First-principles data

* monoclinic Zr3Cu2Ga4 (space group C2/m, No. 12): r2SCAN formation energy -0.6 eV/atom
* tetragonal LaRhPtSb2 (space group P4/nmm, No. 129): r2SCAN volume 22 Å³/atom